| Crystal | Space group | Case | Method | Remark | Formation energy relative to that of another arrangement of the same pair [eV] | Formation energy relative to that of C's most stable site (extreme Al-rich limit, where a native defect costs no energy) [eV] | Formation energy relative to that of C's most stable site (extreme Sc-rich limit, where a native defect costs no energy) [eV] | Formation energy relative to that of C's most stable site (chemical potentials midway between their two extremes) [eV] |
|---|---|---|---|---|---|---|---|---|
| Al2Sc | Fd-3m, No. 227 | (C_{i}–V_{Sc}) defect complex, in a hole beside the vacant site | RPBE | not checked against measurements | -0.01 | 0.92 | 2.77 | 1.84 |